OsTl2I2Br4 (C2/m) | DFT-HSE06 | calculated band-gap energy 0.90 eV
Pt6Pd5Mn (Immm) | DFT-r2SCAN | distance between the nearest palladium and platinum atoms 2.73 angstrom | distance between the nearest manganese and palladium atoms 2.74 angstrom | distance between nearest palladium atoms 2.75 angstrom | distance between nearest platinum atoms 2.75 angstrom
Ni2Mg3La4 (P2/m) | DFT-r2SCAN | ΔHf -0.20 eV atom⁻¹
TlSe-type In0.5Ga0.5Se | HSE06 + spin-orbit coupling | minimum electron effective mass m*e,min over all directions 0.22 m₀ | maximum electron effective mass m*e,max over all directions 0.43 m₀ | me* (DOS) 0.34 m₀ | NC (300 K) 5e+18 per cm³ | effective mass (holes) 0.37 m₀ | minimum hole effective mass over all directions 0.26 m₀
Th2MnN3 (Immm) | r2SCAN + spin-orbit coupling | MAE density 1.51 MJ/m³ | magnetic anisotropy energy (MAE) 0.82 meV per magnetic atom
Fe4CaBaO7 (Cc) | r2SCAN+U | largest spin magnetic moment in an atom-centered sphere 3.70 Bohr magnetons | stabilization energy of the best altermagnetic state over the best competing magnetic state -17 meV per magnetic atom
RhMg3Ca2 (R-3m) | DFT-r2SCAN | distance between the nearest magnesium and rhodium atoms 2.87 angstrom | distance between the nearest calcium and magnesium atoms 3.31 angstrom
Na7BiO6 (C2/m) | r2SCAN + spin-orbit coupling | spin splitting of the valence band 0.00 meV | α (VB spin splitting) 0.00 eV Å | conduction band spin-splitting energy 0.00 meV | CB spin-splitting coefficient α 0.00 eV Å
Nd2PrCe3N6 (C2/m) | DFT-r2SCAN | ρλ along the worst axis 39.7 ×10⁻¹⁶ Ω m²
Cr2FeRbO8 (Pnma) | r2SCAN+U | rubidium 4p occupation number per atom 6.0 | DOS-weighted average of E − E_VBM over occupied Rb 4p states -8.13 eV | iron 3d occupation number per atom 5.6 | DOS-weighted average of E − E_VBM over occupied Fe 3d states -5.54 eV | chromium 3d occupation number per atom 3.9 | DOS-weighted average of E − E_VBM over occupied Cr 3d states -3.63 eV
Nb7Fe3B8 (P6/mmm) | DFT-r2SCAN | magnetic moment 0.12 μB/atom
La2NbRh4As3 (P-4m2) | DFT-r2SCAN | reflectance at a wavelength of 450 nm 49 % | reflectance at a wavelength of 550 nm 48 % | reflectance at a wavelength of 633 nm 48 % | reflectance at a wavelength of 650 nm 48 %